Computed values

[HISS] Cr3V5 (R32, #155) (remark: doubtful: it relaxed to a cell whose proportions differ from the given one's by over 8%): DOS near EF (about ±0.4 eV) = 0.550 states/eV per atom, highest Γ-point phonon frequency of the simulation cell = 336.6 cm-1, enthalpy of mixing ΔH_mix with respect to pure Pm-3n chromium and Pm-3n vanadium = -75.93 meV/atom
[HSE06] W3Ti2S4Se6 (P3m1, #156): DOS near EF (about ±0.4 eV) = 0.307 states/eV per atom